Compound	Case	Method	Remark	Cation Bader charge averaged over cation layer 7 (layer 1 at the positive polar face) [e]	Cation Bader charge averaged over cation layer 8 (layer 1 at the positive polar face) [e]
a free-standing (011) film of 8 cation layers cut from polar orthorhombic (Pca21) HfO2	polar axis c, with 3 HF taken up on each face per 37 Å² cell	r²SCAN+rVV10	not checked against measurements	2.67	2.71